DFT results

crystal	space group	system	theory	result
Sr2EuBiO6	R-3	-	DFT-r2SCAN	μ_0M_s 0.46 T
NaLi2In6	Immm, No. 71	-	DFT-r2SCAN	unscreened free-carrier plasma energy ħω_p 4.84 eV; minimum principal-axis bare plasma energy ħω_p,min 2.78 eV; lowest plasmon energy 11.15 eV; solar energy absorption of an opaque layer 34 %; visible transmittance T_vis at a film thickness of 10 nm 11 %; spectral extent of optical hyperbolicity 0.21 eV
CoPtB	Fdd2, No. 43	-	DFT-r2SCAN	Co 3d orbital occupancy per atom 7.8; Co 3d-band center vs. EF (occupied states) -2.05 eV; Pt 5d orbital occupancy per atom 8.8; Pt 5d-band center vs. EF (occupied states) -4.02 eV; B 2p orbital occupancy per atom 2.6; B 2p-band center vs. EF (occupied states) -4.72 eV
LaPd2SnAs	P4/nmm	119Sn Mössbauer spectrum	DFT-r2SCAN	Sn isomer shift relative to CaSnO3 or SnO2 1.73 mm/s; Sn Mössbauer ΔEQ -0.14 mm/s; electric field gradient (EFG) Vzz at tin nuclei 1.71 ×10²¹ V/m²; EFG asymmetry parameter η at the Sn site 0.00
BaMgPtGa2	Imm2, No. 44	-	DFT-r2SCAN	ε″ (interband, 0.5 eV) 54; ε″ (interband, 0.75 eV) 38; ε″ (interband, 1 eV) 39; ε″ (interband, 1.25 eV) 30; ε″ (interband, 1.5 eV) 25; ε″ (interband, 2 eV) 18
CaCuO2	P4/mmm, No. 123	-	DFT-r2SCAN	electron density-of-states effective mass 1.6 m_e; effective density of states in the conduction band at 300 K 5.1e+19 per cm³; energy separation to the next conduction band of the same spin 4.28 eV; mh* 0.45 m_e; hole DOS mass mdh 3.9 m_e; NV (300 K) 2e+20 per cm³
Na2CoMn2S6	C2/m, No. 12	-	DFT-r2SCAN	Co–S nearest-neighbor distance 2.29 Å; Mn–S nearest-neighbor distance 2.37 Å; Na–S nearest-neighbor distance 2.84 Å
YAuSb2	P4/nmm, No. 129	-	DFT-r2SCAN	Sb 5p orbital occupancy per atom 3.5; Sb 5p-band center vs. EF (occupied states) -3.16 eV
Tl3Tb2YTe6	C2/m, No. 12	-	r2SCAN+rVV10	mean atomic volume 34.1 Å³/atom
CaMg3Ga2	Immm, No. 71	-	DFT-r2SCAN	unscreened free-carrier plasma energy ħω_p 3.92 eV; minimum principal-axis bare plasma energy ħω_p,min 3.18 eV; lowest plasmon energy 12.28 eV; localized surface plasmon resonance quality factor −ε1/ε2 at 633 nm 0.20; solar energy absorption of an opaque layer 38 %; visible transmittance T_vis at a film thickness of 10 nm 15 %
NbBi	Pmma, No. 51	-	r2SCAN+rVV10	plasma frequency 3.74 eV; rms electron group velocity at EF 4.85 ×10⁵ m/s; product of resistivity and mean free path 18.5 ×10⁻¹⁶ Ω m²; minimum plasma energy ħω_p 2.84 eV; maximum plasma frequency 4.32 eV; ρλ product along the best axis 15.3 ×10⁻¹⁶ Ω m²
BaAg2Se2	P-3m1, No. 164	-	r2SCAN+rVV10	average Bader volume of Ag 22.4 Å³; average Bader volume of Ba 26.3 Å³; average Bader volume of Se 29.9 Å³